First-principles data

HISS predicts that an O vacancy with added NH near the interface of amorphous SiO2 on amorphous InGaZnO4 (2.2 Å into the amorphous InGaZnO4 from interface 1) (remark: one site in one model; the passivant doesn't stay bonded at the defect; includes a wider rearrangement of the stack; an unsure charge correction; the same calculation in HSE06 missed its lab check) has an ε(+5/0) − E_VBM, a-InGaZnO4 of 2.06 eV. HISS predicts that N substituting for O near the a-Al2O3/a-InGaZnO4 interface (within non-crystalline InGaZnO4, 2.5 Å from interface no. 1) (remark: one site in one model; the glass itself may hold the carrier; includes a wider rearrangement of the stack; the same calculation in HSE06 missed its lab check) has an ε(+5/-1) − E_VBM, a-InGaZnO4 of 2.68 eV.